DFT results

LDA run on tetragonal SiPd₂ (I4/mmm), +1.12% shear strain between [100] and [001] finished: density of states within about 0.2 eV of the Fermi energy = 0.361 states/eV per atom
optB88-vdW run on rhombohedral NbSnPtTe₆ (R3), -2% biaxial strain in the (0001) plane finished: density of states within about 0.2 eV of the Fermi energy = 0.551 states/eV per atom